DFT results

compound  case  method  remark  transition level above valence band of amorphous Y2O3 (0/-1) [eV]  transition level below conduction band of amorphous Y2O3 (0/-1) [eV]  transition level above valence band of amorphous SiO2 (0/-1) [eV]  transition level below conduction band of amorphous SiO2 (0/-1) [eV]
H interstitial near the amorphous Y₂O₃/amorphous SiO₂ interface  2.0 Å inside a-SiO₂ from interface 1, coordinated by 1 O (q = +1) or 1 Si (q = -1)  HSE06 hybrid DFT  one site in one model; a metastable level; includes a wider rearrangement of the stack; the H stays a proton, with its electrons on the stack's own atoms; not converged with the cell's size; this method missed its lab check  1.47  3.69  2.88  4.59